First-principles data

Within GFN1-xTB (tight binding), orthorhombic titanium(III) oxide (Immm, #71) is found to have a D(E) averaged from about 0.4 eV below to about 0.4 eV above EF of 1.380 states/eV per atom.